DFT results

bare Ru(0001), reaction CCTBA → C12H9Co2O6* + H* (by C-H scission; CCTBA = dicobalt hexacarbonyl tert-butylacetylene) at a full inhibitor layer of (dimethylamino)trimethylsilane (bound by SiMe3(NMe2) → SiC5H14N* + ½ H2; 1.9 per nm²), less one molecule per cell,, 1.57 nm² cell / r2SCAN+rVV10 (remark: an unconfirmed saddle) / reacting C-H distance at the transition state 1.59 Å / reacting H-Ru distance at the transition state 1.64 Å / reacting C-Ru distance at the transition state 2.04 Å
clean Cu(100), reaction Hf(NMe2)4 → C8H23HfN4* + H* (by C-H scission; Hf(NMe2)4 = tetrakis(dimethylamido)hafnium) at a full inhibitor layer of aniline (bound by aniline → C6H6N* + ½ H2; 3.9 per nm²), 1.01 nm² cell / r2SCAN+rVV10 / reacting C-H distance at the transition state 1.70 Å / reacting H-Cu distance at the transition state 1.66 Å / reacting C-Cu distance at the transition state 3.33 Å
clean W(110), reaction Hf(NMe2)4 → C8H23HfN4* + H* (by C-H scission; Hf(NMe2)4 = tetrakis(dimethylamido)hafnium) at a full inhibitor layer of (dimethylamino)dimethyl(3,3,3-trifluoropropyl)silane (bound by SiMe2(C2H4CF3)(NMe2) → SiC6H13NF3* + CH3*; 1.3 per nm²), less one molecule per cell,, 1.48 nm² cell / r2SCAN+rVV10 / reacting C-H distance at the transition state 1.48 Å / reacting H-W distance at the transition state 1.80 Å / reacting C-W distance at the transition state 2.40 Å
clean Rh(111), reaction Ru(EtCp)2 → C14H17Ru* + H* (by C-H scission; Ru(EtCp)2 = bis(ethylcyclopentadienyl)ruthenium) at a full inhibitor layer of (dimethylamino)trimethylsilane (bound by SiMe3(NMe2) → SiC5H14N* + ½ H2; 2.0 per nm²), less one molecule per cell,, 0.99 nm² cell / r2SCAN+rVV10 (remark: r2SCAN+rVV10's magnetism here may be an artefact) / reacting C-H distance at the transition state 1.46 Å / reacting H-Rh distance at the transition state 1.61 Å / reacting C-Rh distance at the transition state 2.03 Å
bare Mo(110), reaction Ta(NtBu)(NMe2)3 → C10H26N4Ta* + H* (by C-H scission; Ta(NtBu)(NMe2)3 = (tert-butylimido)tris(dimethylamido)tantalum) at a full inhibitor layer of (dimethylamino)trimethylsilane (bound by SiMe3(NMe2) → SiC5H14N* + ½ H2; 2.0 per nm²), 1.54 nm² cell / r2SCAN+rVV10 / reacting C-H distance at the transition state 1.78 Å / reacting H-Mo distance at the transition state 1.92 Å / reacting C-Mo distance at the transition state 2.69 Å
clean CoSi2(111) terminated by a Si-Co-Si trilayer, reaction Hf(NMe2)4 → C8H23HfN4* + H* (by C-H scission; Hf(NMe2)4 = tetrakis(dimethylamido)hafnium) at a full inhibitor layer of aniline (bound by aniline → C6H6N* + H*; 3.6 per nm²), less one molecule per cell,, 1.10 nm² cell / r2SCAN+rVV10 (remark: an unconfirmed saddle) / reacting C-H distance at the transition state 1.55 Å / reacting H-Si distance at the transition state 2.50 Å / reacting C-Si distance at the transition state 3.08 Å
pristine (110) surface of NiAl, reaction Ru(EtCp)2 → C14H17Ru* + H* (by C-H scission; Ru(EtCp)2 = bis(ethylcyclopentadienyl)ruthenium) at a full inhibitor layer of aniline (bound by aniline → C6H6N* + ½ H2; 4.3 per nm²), less one molecule per cell,, 0.92 nm² cell / r2SCAN+rVV10 / reacting C-H distance at the transition state 1.68 Å / reacting H-Al distance at the transition state 1.81 Å / reacting C-Al distance at the transition state 2.27 Å
bare W-terminated WC(0001), reaction Hf(NMe2)4 → C8H23HfN4* + H* (by C-H scission; Hf(NMe2)4 = tetrakis(dimethylamido)hafnium) at a full inhibitor layer of aniline (bound by aniline → C6H6N* + ½ H2; 3.4 per nm²), less one molecule per cell,, 0.88 nm² cell / r2SCAN+rVV10 (remark: the layer has a lower form) / reacting C-H distance at the transition state 1.50 Å / reacting H-W distance at the transition state 1.86 Å / reacting C-W distance at the transition state 2.58 Å